Simulation summary

Sr₂ZnBiN in P2₁/m, No. 11, at a temperature of 300 K / r²SCAN+rVV10 / frequency below which heat is carried (50%): 35 cm-1 / frequency below which heat is carried (90%): 90 cm-1
palladium diselenide in C2/c, No. 15, at a temperature of 300 K / r2SCAN / frequency below which heat is carried (50%): 53 cm-1 / frequency below which heat is carried (90%): 106 cm-1
half-Heusler TmNiBi, at a temperature of 300 K / r2SCAN / frequency below which heat is carried (50%): 64 cm-1 / frequency below which heat is carried (90%): 118 cm-1
In2Se5 in I4/m, at 300 K / r²SCAN+rVV10 / frequency below which heat is carried (50%): 33 cm-1 / frequency below which heat is carried (90%): 80 cm-1
TiTa3O6 in R-3, at 600 K / r²SCAN+U / frequency below which heat is carried (50%): 50 cm-1 / frequency below which heat is carried (90%): 100 cm-1
BaNb₇O₉ in P4/mmm, No. 123, at a temperature of 600 K / r2SCAN / frequency below which heat is carried (50%): 143 cm-1 / frequency below which heat is carried (90%): 499 cm-1
Nb₃Se₄ in P6₃/m, No. 176, at a temperature of 600 K / r2SCAN / frequency below which heat is carried (50%): 55 cm-1 / frequency below which heat is carried (90%): 133 cm-1
MgRuO₄ in Pnc2, No. 30, at a temperature of 600 K / r2SCAN / frequency below which heat is carried (50%): 93 cm-1 / frequency below which heat is carried (90%): 244 cm-1
Lu₆WO₁₂ in R-3, No. 148, at a temperature of 600 K / r2SCAN / frequency below which heat is carried (50%): 49 cm-1 / frequency below which heat is carried (90%): 228 cm-1
La2MoO6 in P21/c, at 300 K / r2SCAN / frequency below which heat is carried (50%): 37 cm-1 / frequency below which heat is carried (90%): 185 cm-1
Ag₂Ga₂GeO₆ in C2/m, No. 12, at a temperature of 600 K / r2SCAN / frequency below which heat is carried (50%): 64 cm-1 / frequency below which heat is carried (90%): 225 cm-1
BiAl2S4 in P4/nnc, at 300 K / r2SCAN / frequency below which heat is carried (50%): 34 cm-1 / frequency below which heat is carried (90%): 221 cm-1
Cu₂ZnO₃ in Pmmn, No. 59, at a temperature of 300 K / r2SCAN / frequency below which heat is carried (50%): 66 cm-1 / frequency below which heat is carried (90%): 235 cm-1
thortveitite-type YDS, at a temperature of 600 K / r2SCAN / frequency below which heat is carried (50%): 78 cm-1 / frequency below which heat is carried (90%): 353 cm-1
RbInS₂ in I4/mcm, No. 140, at a temperature of 300 K / r²SCAN+rVV10 / frequency below which heat is carried (50%): 46 cm-1 / frequency below which heat is carried (90%): 127 cm-1
Ga₂CrSbO₈ in Cmmm, No. 65, at a temperature of 300 K / r²SCAN+U / frequency below which heat is carried (50%): 97 cm-1 / frequency below which heat is carried (90%): 240 cm-1